Computed values

Ag₂In₂SeS₃ in C2
functional: DFT-r2SCAN
mass density: 5.07 g/cm³
E_compound − E_competing phases: 2 meV atom⁻¹
cohesive energy (E_coh): 3.30 eV/atom

Ta₃W₂ in I4/mmm
functional: DFT-PBEsol
mass density: 18.07 g/cm³
E_compound − E_competing phases: 2 meV atom⁻¹
N(E_F): 0.87 per eV per atom

Dy3GaO6 in Cmc21
functional: DFT-HSE06
mass density: 8.22 g/cm³
E_compound − E_competing phases: 2 meV atom⁻¹

FeGe₃S₈F₄₈ in C2/m
functional: r2SCAN+rVV10
mass density: 2.88 g/cm³
E_compound − E_competing phases: 36 meV atom⁻¹
cohesive energy (E_coh): 3.46 eV/atom

GeAs₂Te₄ in R3̄m
functional: r2SCAN+D4
mass density: 6.29 g/cm³
E_compound − E_competing phases: 32 meV atom⁻¹
experiment: density = 6.26 g/cm³ (trigonal, X-ray density)

Hf₃₆GaSi₁₇C₁₈ in P6̄m2, NM calculation
functional: DFT-r2SCAN
mass density: 10.70 g/cm³
cohesive energy (E_coh): 7.07 eV/atom
N(E_F): 0.362 per eV per atom

CaAu4Cd2 in I4/mmm
functional: DFT-r2SCAN
mass density: 12.30 g/cm³
E_compound − E_competing phases: -21 meV atom⁻¹
cohesive energy (E_coh): 3.05 eV/atom
N(E_F): 0.27 per eV per atom

double perovskite Sr₂ErTaO₆
functional: DFT-r2SCAN
mass density: 7.40 g/cm³
E_compound − E_competing phases: -52 meV atom⁻¹

Sr₇YCu₈O₁₆ in I4/mmm
functional: r2SCAN+U
mass density: 5.84 g/cm³
E_compound − E_competing phases: 21 meV atom⁻¹
N(E_F): 0.10 per eV per atom

MgAl2GeN4 in I-42m
functional: DFT-r2SCAN
mass density: 3.89 g/cm³
E_compound − E_competing phases: 37 meV atom⁻¹
cohesive energy (E_coh): 5.13 eV/atom

W₂As₃ in C2/m
functional: DFT-r2SCAN
mass density: 11.26 g/cm³
E_compound − E_competing phases: -40 meV atom⁻¹
cohesive energy (E_coh): 5.01 eV/atom
N(E_F): 0.33 per eV per atom

corundum-type diindium trisulfide
functional: DFT-r2SCAN
mass density: 4.86 g/cm³
E_compound − E_competing phases: 21 meV atom⁻¹
cohesive energy (E_coh): 3.46 eV/atom
experiment: In2S3 (I41/amd): density = 4.63 g/cm³, cohesive energy = 3.45 eV per atom (heats of formation)

Si₃C in P4̄m2
functional: DFT-r2SCAN
mass density: 2.72 g/cm³
E_compound − E_competing phases: 412 meV atom⁻¹
cohesive energy (E_coh): 5.14 eV/atom
N(E_F): 0.07 per eV per atom

Sc₄HfCN₄ in R3̄m
functional: DFT-r2SCAN
mass density: 5.99 g/cm³
cohesive energy (E_coh): 6.74 eV/atom
N(E_F): 0.218 per eV per atom

rock-salt magnesium selenide in Fm3̄m
functional: r2SCAN+rVV10
mass density: 4.23 g/cm³
E_compound − E_competing phases: -720 meV atom⁻¹
cohesive energy (E_coh): 3.73 eV/atom
experiment: density = 4.2 g/cm³ (rock salt); MgSe (phase not stated): cohesive energy = 662 kJ/mol (heats of formation)

Zr₂Ti₃Sn₅O₁₅ in Pmm2
functional: DFT-r2SCAN
mass density: 5.61 g/cm³
E_compound − E_competing phases: 149 meV atom⁻¹
cohesive energy (E_coh): 5.88 eV/atom

Ca2Ga3 in Cmcm
functional: DFT-r2SCAN
mass density: 3.75 g/cm³
E_compound − E_competing phases: 183 meV atom⁻¹
cohesive energy (E_coh): 2.93 eV/atom
N(E_F): 0.42 per eV per atom

NaBi5Ta4O18 in Cm
functional: r2SCAN+rVV10
mass density: 9.32 g/cm³
E_compound − E_competing phases: -6 meV atom⁻¹
cohesive energy (E_coh): 5.89 eV/atom

GaSiO₃ in P4₃2₁2
functional: DFT-r2SCAN
mass density: 3.14 g/cm³
E_compound − E_competing phases: 173 meV atom⁻¹
cohesive energy (E_coh): 5.55 eV/atom

Tl₂Ca₃Cl₈ in C2/m
functional: DFT-r2SCAN
mass density: 3.20 g/cm³
E_compound − E_competing phases: 23 meV atom⁻¹
cohesive energy (E_coh): 3.84 eV/atom

trirutile Cr₂WO₆
functional: r2SCAN+U
mass density: 6.81 g/cm³
E_compound − E_competing phases: -19 meV atom⁻¹
experiment: density = 6680 kg/m³

In₂₆BN₂₇ in F4̄3m
functional: r2SCANh
mass density: 6.92 g/cm³
E_compound − E_competing phases: 82 meV atom⁻¹

Fe₈Al₂Si in C2/m
functional: DFT-PBEsol
mass density: 7.31 g/cm³
E_compound − E_competing phases: 48 meV atom⁻¹
N(E_F): 0.71 per eV per atom

DySnSbO₆ in P312
functional: DFT-r2SCAN
mass density: 7.04 g/cm³
E_compound − E_competing phases: 26 meV atom⁻¹

disilicon dinitride oxide in Cmc2₁
functional: DFT-r2SCAN
mass density: 2.80 g/cm³
E_compound − E_competing phases: -26 meV atom⁻¹
cohesive energy (E_coh): 6.18 eV/atom
experiment: density = 2.8 g/cm³ (theoretical (fully dense) density)

CeCoSb₂ in P4/nmm
functional: DFT-r2SCAN
mass density: 7.85 g/cm³
E_compound − E_competing phases: 65 meV atom⁻¹
cohesive energy (E_coh): 4.14 eV/atom
N(E_F): 1.11 per eV per atom

Al₇W₈TcO₃₂ in Cm
functional: r2SCAN+U
mass density: 7.78 g/cm³
E_compound − E_competing phases: 16 meV atom⁻¹

AlRu₂O₆ in P321
functional: DFT-r2SCAN
mass density: 6.11 g/cm³
E_compound − E_competing phases: 23 meV atom⁻¹
cohesive energy (E_coh): 5.39 eV/atom
N(E_F): 0.17 per eV per atom

La₁₀MgTi₇O₃₀ in P3
functional: DFT-r2SCAN
mass density: 6.23 g/cm³
E_compound − E_competing phases: 16 meV atom⁻¹
cohesive energy (E_coh): 6.93 eV/atom

K₂MgMo₂O₈·2H₂O in P1̄
functional: r2SCAN+rVV10
mass density: 3.13 g/cm³
E_compound − E_competing phases: -15 meV atom⁻¹
cohesive energy (E_coh): 4.82 eV/atom
experiment: density = 3.037 g/cm³ (triclinic, X-ray density, X-ray powder diffraction)

TlSmTe₂ in R3̄m
functional: r2SCAN+rVV10
mass density: 7.22 g/cm³
E_compound − E_competing phases: -41 meV atom⁻¹
experiment: density = 7.08 g/cm³ (α-NaFeO2 type, X-ray density)

ZnPSeS₂ in C2/m
functional: r2SCAN+D4
mass density: 3.76 g/cm³
E_compound − E_competing phases: 7 meV atom⁻¹